According to BEEF-vdW, NaCuMnTeSe (No. 156) (SL with (m, n) = (2, 2)) has an atomic volume of 24.1 A^3/atom.

At the DFT (r2SCAN) level, aluminum monotelluride (AlTe) (No. 194) shows an atomic volume of 25.1 A^3/atom.